compound & space group & case & functional & remark & WF [eV] \\
\hline
GaZn2La3 & Cmmm, orthorhombic & (100) face, 7.8 Å film & mBEEF & - & 3.15 \\
WRh2Cu & I4/mmm & (100) surface, 7.7 Å film & r2SCAN & - & 4.85 \\
SnInZn2Ba & - & (100) slab, about 9 Å thick (on the ordered crystal's own axes), with Ga for the outermost In & vdW-DF-C09 & - & 3.12 \\
ZnCr4V5 & P4/mmm, tetragonal & (101) face, 5.7 Å film & r2SCAN+rVV10 & - & 3.94 \\
LaCo2Ga5 & Immm & (100) surface, 9.9 Å film & HSE06 & - & 4.33 \\
ZnAgAu2 & P4/mmm, tetragonal & (110) face, 8.3 Å film & r2SCAN & - & 4.55 \\
Mg2BaGe2 & I4/mmm, tetragonal & (100) face, 6.9 Å film & PBEsol & - & 3.57 \\
Al4Ir2Mn & R-3m, rhombohedral & (0001) face, 20.1 Å film & HSE06 & - & 3.87 \\
AlCuMg2 & P63/mmc, hexagonal & (11-20) face, 10.9 Å film & HSE06 & - & 4.07 \\
Zr3Hf2ScN6 & C2/m, monoclinic & (010) face, 9.6 Å film & r2SCAN+SOC & - & 2.88 \\
Cu2RuTa & I4/mmm, tetragonal & (100) face, 3.6 Å film & r2SCAN+SOC & - & 4.25 \\
GaGe2Sb & I-42d & (110) surface, 10.4 Å film & r2SCAN+SOC & - & 4.50 \\
Co2AlGe2 & P-3m1 & (0001) surface, 14.1 Å film & v2-sregTM & - & 4.85 \\
AlW5Ta6 & Immm, orthorhombic & (001) face, 20.5 Å film & SG4 & - & 4.90 \\
MoSnSe4 & - & Br_Se (next to 2 Mo and 1 Sn) in a sheet, 1 in 24 & SCAN+rVV10 & doubtful & 5.55 \\
Ca2PdCuAl4 & Amm2 & (010) surface, 6.2 Å film & HSE06 & - & 3.53 \\
Au4HfSc & C2/m, monoclinic & (010) face, 8.8 Å film & r2SCAN & - & 4.09 \\
CuAu3 & R-3m, rhombohedral & (11-20) face, 4.3 Å film & r2SCAN & - & 5.06 \\
InCu & I4/m, tetragonal & (100) face, 9.4 Å film & r2SCAN+SOC & - & 4.16 \\
Ag2CaGe2 & I4/mmm, tetragonal & (100) face, 4.3 Å film & PBEsol & - & 3.96 \\
In2Ag2MgSr & P-3m1, trigonal & (11-20) face, 9.4 Å film & WC & - & 3.39 \\
Pt3Cu2 & P-3m1 & (10-10) surface, 4.7 Å film & LDA & - & 5.62 \\
NaO3 & Imm2, orthorhombic & (010) face, 8.1 Å film & vdW-DF & - & 5.36 \\
Al3TiZr2 & P63/mmc, hexagonal & (10-10) face, 9.3 Å film & r2SCAN & - & 3.85 \\
pyrite PdN2 & Pa-3, cubic & (110) face, 5.1 Å film & PBEsol & doubtful & 4.92 \\
AlSr & - & (11-20) slab, about 9 Å thick & BEEF-vdW & - & 3.39 \\
InZnAu4Sr & - & (100) slab, about 7 Å thick, with Ag for the outermost Au & PBEsol & - & 4.09 \\
Al4Ru5W & P4/mmm, tetragonal & (101) face, 11.7 Å film & HSE06 & doubtful & 3.92 \\
CuTiZr2 & P4/mmm, tetragonal & (110) face, 4.3 Å film & PBEsol & - & 3.91 \\
PtZrSi & P-62m, hexagonal & (10-10) face, 9.5 Å film & HSE06 & - & 4.33 \\
In4AgMg5 & P4/mmm, tetragonal & (110) face, 4.6 Å film & HSEsol & - & 3.91 \\
MoWTa2C4 & P3m1, trigonal & (11-20) face, 4.4 Å film & r2SCAN & - & 4.25 \\